Calculated properties

Within r2SCAN+U, CdNpVO$_6$ (space group C2/c, No. 15) is found to have a calculated electronic band gap of 1.8 eV. Within r²SCAN, EuPdTeO$_6$ (space group P312, No. 149) is found to have a ρλ figure of merit along the worst transport axis of 126 ×10⁻¹⁶ Ω m² and a spin polarization of the current of 100 %.